DFT results

Zr5NiZn4 intermetallic (P4/mmm) by r2SCAN → formation energy -0.30 eV/atom
indium gallium antimonide (In3GaSb4) (Amm2) by PET-MAD-S 1.6 (machine-learned potential) → formation energy -0.14 eV/atom
AlB2-type VB2, Ta_V defect, 1 of 8 replaced by PBEsol+DMFT → largest persistent d-electron local moment in the paramagnet 0.151 μ_B, max. d-shell μ_inst 1.774 μ_B
LaIrAl6 (P4/mmm), Zr substituting for La, 1 in 4 by r2SCAN+SOC → energy of substitution 1.66 eV
Ba2GeO4 (P21/m) by TM → calculated widest gap in the density of states around EF 3.903 eV, calculated E_gap (HOMO-LUMO) 3.903 eV
CoRhAs2P2 (Pc) by PBEsol → calculated band gap 0.43 eV
InZnAl4Ga2Co6 (C2/m) by vdW-DF2 → density of electronic states g(E) within roughly 0.4 eV on either side of the Fermi level 0.533 states/eV per atom, near-EF spin polarization 8.89 %, largest atomic spin magnetic moment 0.276 μ_B
In2Te5(II) (C2/c), 2D form, 2 monolayers by r2SCAN+D3(BJ) → VBM depth below vacuum 5.19 eV